At the r2SCAN+rVV10 level, Zn substituting for Si in TaSi2 (P3112) (1 in 18) shows a DOS within ~0.4 eV of EF of 0.264 states/eV per atom.

According to HSEsol, an O_{i} (q = 0) center in HfCo6As4 (P-6m2, hexagonal) (33-atom simulation cell) has a DOS within ~0.4 eV of EF of 0.444 states/eV per atom.